Relaxed structures from a DFT study of a free-standing 1.14 nm thick (110) film of WSi2 (I4/mmm); 5 atomic layers, with 5.6 O atoms/nm² adsorbed in an ordered layer on the top face

They can include metastable forms, forms that only their symmetry keeps from distorting, and reference structures, such as a clean host or a free molecule. Many lattices were held, and may come from another functional.

A film (1 O, 10 Si and 5 W atoms), relaxed in PBEsol:
16
Lattice="4.5148 0 0 2.227 3.9273 0 0 0 24.1" pbc="T T F"
Si 2.289 1.333 7.445
Si 4.462 2.599 7.442
W 0.004 0.003 7.591
Si 1.116 0.651 9.717
Si 5.63 3.281 9.716
W 3.372 1.966 9.793
W 4.512 0.004 12.038
Si 2.245 1.313 11.995
Si 4.492 2.622 11.995
Si 1.112 0.658 14.273
W 3.364 1.969 14.303
Si 5.615 3.282 14.272
Si 2.276 1.345 16.556
Si 4.438 2.605 16.558
W 4.5 0.011 16.877
O 4.492 0.011 18.605

A film (1 O, 10 Si and 5 W atoms), relaxed in PBEsol:
16
Lattice="4.5148 0 0 2.227 3.9273 0 0 0 24.1" pbc="T T F"
Si 2.268 1.362 7.475
Si 4.443 2.629 7.475
W 4.499 0.032 7.619
Si 1.1 0.681 9.755
W 3.355 1.995 9.815
Si 5.611 3.309 9.755
Si 2.232 1.338 12.043
Si 4.481 2.649 12.043
W 4.501 0.028 12.052
Si 1.101 0.703 14.311
W 3.346 2.012 14.308
Si 5.592 3.319 14.311
W 2.287 3.83 16.447
Si 2.35 1.147 16.637
Si 4.589 2.451 16.637
O 3.11 2.417 17.759

A film (1 O, 10 Si and 5 W atoms), relaxed in r2SCAN:
16
Lattice="4.5148 0 0 2.227 3.9273 0 0 0 24.1" pbc="T T F"
Si 2.266 1.361 7.47
Si 4.444 2.631 7.47
W 4.499 0.033 7.611
Si 1.099 0.681 9.749
Si 5.612 3.31 9.749
W 3.355 1.996 9.804
W 4.5 0.03 12.049
Si 2.232 1.34 12.042
Si 4.479 2.649 12.042
Si 1.101 0.697 14.317
W 3.348 2.009 14.312
Si 5.597 3.316 14.317
W 2.283 3.837 16.458
Si 2.348 1.157 16.645
Si 4.581 2.458 16.645
O 3.121 2.398 17.765

A film (1 O, 10 Si and 5 W atoms), relaxed in PBEsol:
16
Lattice="4.5148 0 0 2.227 3.9273 0 0 0 24.1" pbc="T T F"
Si 2.29 1.33 7.475
Si 4.467 2.599 7.473
W 0.007 0.001 7.615
Si 1.119 0.653 9.751
W 3.375 1.967 9.808
Si 5.629 3.28 9.753
W 4.515 0.004 12.042
Si 2.243 1.312 12.03
Si 4.494 2.622 12.049
Si 1.135 0.661 14.32
W 3.377 1.971 14.291
Si 5.619 3.269 14.301
W 2.252 3.9 16.447
Si 4.515 2.764 16.611
Si 2.318 1.411 16.723
O 5.204 1.472 17.688

A film (1 O, 10 Si and 5 W atoms), relaxed in r2SCAN:
16
Lattice="4.5148 0 0 2.227 3.9273 0 0 0 24.1" pbc="T T F"
Si 2.284 1.33 7.466
Si 4.464 2.6 7.465
W 0.003 0.001 7.607
Si 1.116 0.651 9.745
Si 5.628 3.279 9.747
W 3.373 1.966 9.798
W 0.001 0.001 12.042
Si 2.246 1.309 12.029
Si 4.493 2.617 12.05
Si 1.134 0.654 14.325
W 3.38 1.967 14.298
Si 5.621 3.264 14.309
W 2.253 3.9 16.455
Si 4.514 2.768 16.622
Si 2.318 1.417 16.737
O 5.218 1.493 17.681
